crystal & space group & case & theory & remark & result \\
\hline
cubic Y2O3 & Ia-3 & Si on Y's site, charge 0, spin 1/2, on the Y site with 6 O at a mean 2.28 Å, about C1 symmetry, nucleus: O with 4 Y at 2.23 to 2.30 Å, 4.26 Å from the atom with the most spin, mean of 2 alike & DD-PBE0 on HSE06 geometries & this charge is never the stable one & ¹⁷O isotropic hyperfine coupling constant -18.1 MHz; anisotropic ¹⁷O hyperfine coupling constant b (A∥ = a + 2b) -3.42 MHz; ¹⁷O quadrupole coupling constant -1.02 MHz; local spin population from Voronoi analysis 0.065 electrons \\
HfO2 & Pca21 & Al on Hf's site next to Ta on Hf's site, charge -1, spin 1/2, about C1 symmetry, nucleus: O with 1 Ta at 2.11 Å and 3 Hf at 2.12 to 2.26 Å, 2.11 Å from the atom with the most spin & PBEsol on HSE06 geometries & the electron may be partly the host's own & ¹⁷O isotropic hyperfine coupling constant 1.76 MHz; anisotropic ¹⁷O hyperfine coupling constant b (A∥ = a + 2b) -3.28 MHz; local spin population from Voronoi analysis 0.042 electrons \\
HZO & Pc, #7 & Sc–F defect pair (Sc_Hf–F_O), polar orthorhombic phase, Hf and Zr in alternate (001) planes, charge +1, spin 1/2, on the O site with 2 Hf and 1 Zr at a mean 2.11 Å, about C1 symmetry, nucleus: O with 2 Zr at 2.16 to 2.27 Å and 1 Sc at 2.25 Å, with the most spin & DD-PBE0 on HSE06 geometries & a lower, rearranged state exists & ¹⁷O isotropic hyperfine coupling constant -42.5 MHz; anisotropic ¹⁷O hyperfine coupling constant b (A∥ = a + 2b) -118 MHz; ¹⁷O quadrupole coupling constant -13.3 MHz; local spin population from Voronoi analysis 0.784 electrons \\
beta-gallium oxide & - & Ga–Ca defect pair (Ga_i–Ca_Ga), charge +1, spin 1/2, on the Ga site with 6 O at a mean 2.00 Å, about C1 symmetry, nucleus: O with 3 Ga at 1.82 to 1.84 Å, 1.82 Å from the atom with the most spin & PBEsol on HSE06 geometries & this charge is never the stable one & ¹⁷O isotropic hyperfine coupling constant -77.7 MHz; anisotropic ¹⁷O hyperfine coupling constant b (A∥ = a + 2b) -6.61 MHz; ¹⁷O quadrupole coupling constant 6.16 MHz; local spin population from Voronoi analysis 0.051 electrons \\
monoclinic ZrO2 & P21/c & C on O's site next to Hf on Zr's site, charge +1, spin 1/2, on the O site with 3 Zr at a mean 2.09 Å, about C1 symmetry, nucleus: O with 1 C at 1.44 Å and 3 Zr at 2.23 to 2.24 Å, 1.44 Å from the atom with the most spin & DFT-HSE06 & - & ¹⁷O isotropic hyperfine coupling constant -10.1 MHz; anisotropic ¹⁷O hyperfine coupling constant b (A∥ = a + 2b) -12.2 MHz; ¹⁷O quadrupole coupling constant -7.10 MHz; η_Q 0.40; local spin population from Voronoi analysis 0.075 electrons; PAW-sphere s spin population of the atom 0.001 electrons \\
rutile (titanium dioxide) & - & Co atom occupying a Ti lattice site (Co_Ti), charge +1, spin 1, about C1 symmetry, nucleus: O with 3 Ti at 1.87 to 2.01 Å, 2.79 Å from the atom with the most spin & DFT-HSE06 & this charge is never the stable one & ¹⁷O isotropic hyperfine coupling constant -2.00 MHz; anisotropic ¹⁷O hyperfine coupling constant b (A∥ = a + 2b) -1.67 MHz; ¹⁷O quadrupole coupling constant -1.81 MHz; η_Q 0.88; local spin population from Voronoi analysis 0.018 electrons; PAW-sphere s spin population of the atom 0.001 electrons \\
α-quartz SiO2 & P3221 & Al on Si's site next to Zr on Si's site, charge 0, spin 1/2, about C1 symmetry, nucleus: O with 1 Si at 1.61 Å and 1 Al at 1.73 Å, 2.39 Å from the atom with the most spin & DFT-HSE06 & HSE06, which gave the structure, may spread the hole too far & ¹⁷O isotropic hyperfine coupling constant -34.0 MHz; anisotropic ¹⁷O hyperfine coupling constant b (A∥ = a + 2b) -39.9 MHz; ¹⁷O quadrupole coupling constant 3.46 MHz; η_Q 0.66; local spin population from Voronoi analysis 0.235 electrons; PAW-sphere s spin population of the atom 0.006 electrons \\
sapphire (alumina) & - & vacancy–Hf defect pair (V_O–Hf_Al), charge -2, spin 1/2, about C1 symmetry, nucleus: O with 4 Al at 1.86 to 2.03 Å, 3.39 Å from the atom with the most spin & DD-PBE0 on HSE06 geometries & - & ¹⁷O isotropic hyperfine coupling constant -47.7 MHz; anisotropic ¹⁷O hyperfine coupling constant b (A∥ = a + 2b) -4.86 MHz; ¹⁷O quadrupole coupling constant 1.95 MHz; local spin population from Voronoi analysis 0.038 electrons \\